Calculated properties

We ran r²SCAN with half a core hole on an O atom (neighbours Zn at 1.96 Å (which has 4 O), Zn at 2.14 Å (4 O), In at 2.14 Å (6 O), In at 2.21 Å (3 O); 2.95 Å from the defect) at an O vacancy (charge 0; the missing O was bonded to 2 In and 1 Zn; nearest metals In at 1.6 Å, In at 1.9 Å, Zn at 3.4 Å, Zn at 3.4 Å and Zn at 3.5 Å) in low-density amorphous InGaZnO₄ (5.53 g/cm³) (broadened by 1 eV, energy scale aligned to the experimental peak of ZnO) (remark: not checked against measurements; a learned potential made the glass) and found that its σ_peak (O K-edge absorption, 1st of 2 peaks) is 1.20 Mb and its O K-edge absorption cross section at the 2nd of 2 peaks is 1.00 Mb.